Computed values

reaction TiCpCl2* + AlH(CH3)2Cl* → TiHCpCl2* + Al(CH3)2Cl* on Al-terminated Al3Ti(110); harmonic transition-state theory on optB88-vdW//rev-vdW-DF2 (remark: the same calculation in rev-vdW-DF2 missed its lab check on barriers; an adsorbate has partly split; a much lower path may exist); 300 °C reverse rate constant per site at unit coverages, log10(k/s⁻¹) 3.8
isomerization of cyclic C5* to CCCCC* over Rh(211), ring-C5: a ring of bare carbon atoms; harmonic transition-state theory on r²SCAN+rVV10//rev-vdW-DF2 (remark: the same calculation in rev-vdW-DF2 missed its lab check on barriers; the slab's lower magnetic state isn't used); log₁₀ of the backward rate constant k_b (s⁻¹) at 300 °C -5.8
SiCl4* → SiCl3* + Cl* on Si-terminated C54-TiSi2(111) (8.8 preadsorbed Si/nm²), A = 1.36 nm²; harmonic transition-state theory on RPBE//rev-vdW-DF2 (remark: DFT didn't follow the whole path); 300 °C reverse rate constant per site at unit coverages, log10(k/s⁻¹) -0.8; base-10 logarithm of the reactive sticking coefficient at 300 °C -14.8
reaction Al(C2H5)2* + TiCpCl3* → Al(C2H5)2Cl* + TiCpCl2* on Al-terminated γ-TiAl(110); harmonic transition-state theory on rev-vdW-DF2 (remark: this method missed its lab check on barriers; the program warned about an electronic state; only an estimate, as no saddle converged; a reactant or product has no intact minimum); 300 °C reverse rate constant per site at unit coverages, log10(k/s⁻¹) -0.6
the reaction NH3* + O* → NH2* + OH* on Si-terminated hexagonal MoSi2(10-11); harmonic transition-state theory on optB88-vdW//rev-vdW-DF2 (remark: the same calculation in rev-vdW-DF2 missed its lab check on barriers); 300 °C reverse rate constant per site at unit coverages, log10(k/s⁻¹) 9.3
the reaction SiH3SiH2* → SiH3* + SiH2* on W(110); harmonic transition-state theory on r²SCAN+rVV10//rev-vdW-DF2 (remark: the same calculation in rev-vdW-DF2 missed its lab check on barriers; the path may rise further; the barrier may be far too high, as the path may not begin at the reactant's lowest pose; only an estimate, as no saddle converged; further bonds break past the saddle); 300 °C reverse rate constant per site at unit coverages, log10(k/s⁻¹) -9.5
scission of surface-bound RuH(PF3)3 into surface-bound RuH(PF3)2 and PF3 on Ru(0001); harmonic transition-state theory on rev-vdW-DF2 (remark: this method missed its lab check on barriers; a bond is so stretched that an adsorbate may be little more than its pieces; a ligand is bound by another atom than usual; an earlier saddle may be higher); 300 °C reverse rate constant per site at unit coverages, log10(k/s⁻¹) 6.2
scission of surface-bound Al(CH3)2I into surface-bound Al(CH3)I and CH3 on Mo(110); harmonic transition-state theory on optB88-vdW//rev-vdW-DF2 (remark: the same calculation in rev-vdW-DF2 missed its lab check on barriers; an adsorbate has partly split; a pose with a barely broken bond is lower; no saddle was found on the path; a reactant or product has no intact minimum; further bonds break past the saddle); 300 °C reverse rate constant per site at unit coverages, log10(k/s⁻¹) -7.4